1. tetragonal lithium hydroxide [P4/nmm], isolated sheet, N = 2 layers: rev-vdW-DF2 valence band maximum below the vacuum level 5.16 eV
2. trigonal ordered In0.5Ga0.5AlO3 (10-10) surface [P-3m1], 8.2 Å slab: DFT-PBE valence band maximum below the vacuum level 6.02 eV
3. tetragonal Ni2Fe3 (110) surface [I4/mmm], 5.3 Å slab: DFT-PBEsol surface formation energy 3.13 J/m^2
4. InGaAl4As6 [P2], Sb substituting for As (next to 4 Al), 1 in 12: PBE0 calculated largest energy gap near the Fermi level 2.535 eV, calculated gap between the highest occupied and lowest unoccupied levels 2.535 eV
5. cubic Ag3NaF4 [Pm-3m]: DFT-PBEsol density 6.110 g cm⁻³, mean nearest-neighbor separation 2.430 angstrom, cell length a 4.861 angstrom, average distance from Ag to its 6 nearest neighbors 2.430 angstrom, average distance from Na to its 6 nearest neighbors 2.430 angstrom
6. Ga2Al2SbP3 [P3m1]: DFT-PBEsol density 3.803 g cm⁻³, mean nearest-neighbor separation 2.400 angstrom, cell length a 3.958 angstrom, c-axis lattice parameter 13.13 angstrom, average distance from P to its 4 nearest neighbors 2.396 angstrom, average distance from Sb to its 4 nearest neighbors 2.577 angstrom
7. Si2CGe [R3m], (11-20) surface, 6.7 Å film: PBE+D3(BJ) (remark: doubtful: it includes the strain energy of another functional's geometry) surface formation energy 0.85 J/m^2
8. tetragonal BiNbTa2Na4O12 [I4/mmm]: DFT-PBE (remark: doubtful) mh* (harmonic average over directions) 1.856 mₑ
9. monoclinic CdMg5O6 (100) surface [C2/m], 9.2 Å slab: MACE-MPA-0+D3(BJ) (machine-learned potential) surface formation energy 2.58 J/m^2
10. triclinic ordered Sn0.25Si0.5Ge0.25O2 [P1]: DFT-r2SCAN cell length a 5.005 angstrom, b-axis length 5.021 angstrom, c-axis lattice parameter 7.236 angstrom
11. A15 niobium-germanium: DFT-PBE cell length a 5.154 angstrom [measured: a = 5.166 Å (β-W)]
12. Cr2AsPS8, isolated sheet: DFT-r2SCAN magnetization M 0.50 μB per atom